DFT results

CsRb₃Ni₂O₄ in Amm2, no. 38 / PBEsol+U / maximum atom-resolved spin moment 1.446 μ_B
InGa2Al2P5 in I-4m2 / DFT-r2SCAN / polycrystalline transverse sound velocity 3.710 km/s / θ_D^el 442.3 K
AuZn₅ in P-62m, no. 189, -0.5% biaxial strain in the (0001) plane / DFT-r2SCAN / density of states N(E) averaged over approximately E_F ± 0.2 eV 0.166 states/eV per atom / strain energy 0.512 meV/atom / mean biaxial stress (tension positive) -0.989 GPa
In₄AlN₅ in I-4m2, no. 119 / LC-ωPBE / calculated lowest direct bandgap 6.074 eV
ThSiSe in I4/mmm, +3% shear strain between [110] and [001] / HSE12s / calculated VBM–CBM gap 0.0 eV
CoMn in Pm-3m / DFT-PBEsol / density of states N(E) averaged over approximately E_F ± 0.2 eV 0.900 states/eV per atom / Fermi velocity averaged over the Fermi surface 3.222 10⁵ m/s / spin polarization around the Fermi energy 81.13 % / maximum atom-resolved spin moment 2.732 μ_B
LaAlSeS in Pm, no. 6, +1.6% biaxial strain in the (001) plane / DFT-HSE06 / calculated VBM–CBM gap 0.8 eV
HgZnSi₂P₄ in I-4, no. 82 / DFT-r2SCAN (remark: without LO-TO splitting) / highest-frequency Γ mode without LO–TO splitting 492 cm-1
Cd₄MgTe₅ in Imm2, no. 44 / DFT-HSE06 / calculated lowest direct bandgap 1.825 eV
K₂NaInI₄ in P2/m, no. 10, -0.75% uniaxial strain along [010] / DFT-r2SCAN / calculated lowest direct bandgap 3.250 eV
LaYAgCu in P4mm, no. 99 / DFT-r2SCAN / in-plane ρ_0 × λ (⊥ c) 11.17 10⁻¹⁶ Ω m² / ρλ product along [001] 17.57 10⁻¹⁶ Ω m²
SrInGeH in P3m1, no. 156 / WC / directionally averaged hole effective mass (harmonic mean) 0.299 m0
InBiSbTe in P-1 / DFT (LDA) (remark: doubtful: it includes the strain energy of another functional's geometry) / enthalpy of mixing ΔH_mix from the P-1 end members InSb₂Te and InBi₂Te -11.97 meV/atom
Mg₃HgS₄ in P-43m, no. 215 / DFT (LDA) / conduction-band effective mass 0.19 m0
VW in Pm-3m / BEEF-vdW / density of states N(E) averaged over approximately E_F ± 0.2 eV 0.863 states/eV per atom / Fermi velocity averaged over the Fermi surface 5.524 10⁵ m/s / ħω_p (directional average) 7.572 eV / directionally averaged resistivity–mean free path product 5.802 10⁻¹⁶ Ω m²
Fr2NbOF5 in I4mm / r2SCAN+rVV10 / formation energy from the elements -3.3 eV atom⁻¹
YAgTe2 in P2/m / rMS-RPBEl / directionally averaged hole effective mass (harmonic mean) 0.295 m0
SrGeF in R-3m, no. 166 / DFT-r2SCAN (remark: doubtful) / ⟨ε_∞⟩ 8.567 / direction-averaged n(0) 2.927
CsK₂SbO₄ in I-42m, no. 121, at 5 GPa / DFT-HSE06 / calculated lowest direct bandgap 4.843 eV
Zr₃Pd₄As₄ in I-42m, no. 121 / MS1 / conduction-band effective mass 0.40 m0
BaSi₃In in Fmm2, no. 42 / DFT-HSE06 / density of states N(E) averaged over approximately E_F ± 0.4 eV 0.290 states/eV per atom
BaZnCu in P-6m2, no. 187, on the lattice of BaAuCu / LDA (VWN) / density of states N(E) averaged over approximately E_F ± 0.2 eV 0.664 states/eV per atom / Fermi velocity averaged over the Fermi surface 5.358 10⁵ m/s
BaSrMg₄In₂Ga₂ in Amm2, no. 38 / DFT-HSE06 / mean atomic volume 27 A^3/atom
ZnSnAsSb in R3m, no. 160 / SevenNet-l3i5 (machine-learned potential) / Hill shear modulus 14.10 GPa / Hill-averaged Young's modulus 38.39 GPa / C11 73.72 GPa / C12 37.40 GPa / C13 29.49 GPa / C33 76.01 GPa
Ag₂CdSiS₂Se₂ in Fmm2, no. 42 / DFT-PBEsol (remark: without LO-TO splitting) / highest-frequency Γ mode without LO–TO splitting 459 cm-1
ZrNi2Si2 in I4/mmm, +1.5% uniaxial strain along [001], other dimensions held / DFT-HSE06 / calculated VBM–CBM gap 0.0 eV
TaPtZn2 in P4mm / DFT-r2SCAN / density 14.07 g/cm3 / average distance from each atom to its closest neighbor 2.683 angstrom / unit cell dimension a 2.857 angstrom / lattice parameter c 7.329 angstrom / Pt-site bond length averaged over the 12 nearest neighbours 2.786 angstrom
Pb₂SnNbO₆ in R3m, no. 160 / SevenNet-l3i5 (machine-learned potential) / lowest optical phonon frequency at Γ (imaginary shown as negative) -77.88 cm-1
zincblende germanium carbide in F-43m, no. 216 / DFT-r2SCAN / calculated VBM–CBM gap 1.9 eV
In₂Ga₃AlP₆ in P-4m2, no. 115 / PET-MAD-S 1.6 (machine-learned potential) (remark: without LO-TO splitting) / highest-frequency Γ mode without LO–TO splitting 447 cm-1
Si₇C in P-4m2, no. 115, +1% biaxial strain in the (001) plane / DFT-HSE06 (remark: doubtful) / calculated lowest direct bandgap 0.357 eV
Ag₃Zn in Pm-3m, no. 221 / DFT-PBEsol / intrinsic resistivity at 300 K 4 μΩ·cm